Task: estimate the optB86b-vdW+U result for ordered MgS0.5Se0.5 in R3m.
Answer: atomic volume 24.5 A^3/atom